Computed values

Within PBEsol+D3(BJ), chalcostibite copper antimony disulfide is found to have a calculated E$_g$ of 0.74 eV. When it is measured, the band gap is 1.5 eV. orthorhombic Hf$_2$IrO$_8$Ta (Cmm2) was studied in DFT-LDA, where its calculated E$_g$ equals 0.58 eV. Within HSE12s, orthorhombic B$_3$W$_2$ (Imm2) is found to have a calculated E$_g$ of 0.00 eV. monoclinic aluminium niobate (biaxial ε$_∥$ = -1%, (001) plane) was studied in HSE, where its calculated E$_g$ equals 5.14 eV. tetragonal AlP (aluminium phosphide) (P4$_2$/mnm) was studied in PBEsol+D3(BJ), where its calculated E$_g$ equals 1.64 eV. When AlP (zincblende, F-43m) is measured, the band gap is 2.45 eV (298 K, indirect). Within mTASK, MgZnO2 (P63mc) (at 9 GPa) is found to have a calculated E$_g$ of 3.55 eV. Experimentally, Mg0.5Zn0.5O (alloy) has a band gap of 4.5 eV (film, metastable solid solution). Within r²SCAN, trigonal I$_6$MgRbSb (P312) is found to have a calculated E$_g$ of 2.78 eV. rhombohedral Cd$_2$MgTe$_5$Zn$_2$ (R3m) was studied in HSE, where its calculated E$_g$ equals 1.89 eV. orthorhombic CoIn$_2$Y (Cmcm) was studied in HISS, where its calculated E$_g$ equals 0.00 eV. Within HSE12s, orthorhombic FeRe$_2$Sn$_3$ (Cmmm) (using the Mn$_2$FeSn$_3$ cell parameters) is found to have a calculated E$_g$ of 0.00 eV. orthorhombic MgS$_2$Zn (Pmmn) was studied in GGA-PBEsol, where its calculated E$_g$ equals 0.99 eV. KLi2F3 (Immm) (-1.6% biaxial strain in the (010) plane) was studied in r²SCAN, where its calculated E$_g$ equals 8.36 eV.